At the DFT-r2SCAN level, CsCl-type RuSi in Pm-3m shows an average energy of the filled Ru d states of -3.75 eV.

At the DFT-r2SCAN level, TaRu16Si15 (tantalum ruthenium silicide) in P4/mmm, #123 shows an average energy of the filled Ru d states of -3.79 eV.